crystal, theory, remark, electronic energy of reaction [eV], "free energy change of the reaction at 200 °C, 1 bar of each gas [eV]", "free energy change of the reaction at 300 °C, 1 bar of each gas [eV]", "free energy change of the reaction at 400 °C, 1 bar of each gas [eV]"
reaction RuCp2(g) + 10 O2(g) → Ru(s) + 10 CO2(g) + 5 H2(g), r²SCAN+rVV10//rev-vdW-DF2, "this method missed its lab check, putting depositions too far uphill", -39.80, -42.43, -42.86, -43.32
reaction Mo(PhMe)2(g) + 10 CH3OH(g) → Mo(s) + 10 CO(g) + 14 CH4(g), RPBE//rev-vdW-DF2, "this method missed its lab check, putting depositions too far uphill", -2.90, -13.06, -14.88, -16.68